Computed values

TASK run on substitutional Zn on an Al site near the amorphous Al2O3/amorphous InGa3Zn2O8 interface, 2.0 Å from interface 2 in a-Al2O3, coordinated by 4 O (remark: one site in one model; involves a charge at which the stack's own anions bond to each other; not converged with the cell's size; the same calculation in HSE06 missed its lab check) finished: transition level above valence band of amorphous InGa3Zn2O8 (+1/-1) = 0.38 eV
ωB97M-V//ωB97X-D3(BJ) run on gas-phase dissociative ionization e⁻ + Pt(CO)2(NCMe) → Pt(CO)(NCMe)⁺ + CO + 2 e⁻, NCMe: acetonitrile (remark: not checked against measurements) finished: thermochemical threshold energy at 0 K = 8.19 eV